r2SCAN gives NiTe₆Zr₃ (P1̄) a volume of 28.2 Å³ per atom.
r2SCAN gives As₂BrLa₃O₇ (P4₂/mnm) a volume of 18.4 Å³ per atom.